compound, space group, case, theory, remark, VBM depth below vacuum [eV]
sodium bismuth fluoride, R3̄m, "(112̄0) surface, thickness t = 8.2 Å", PBE0@PBE, -, 8.23
CdGeBrCl₅, -, 2D sheet, r2SCAN meta-GGA, doubtful, 7.76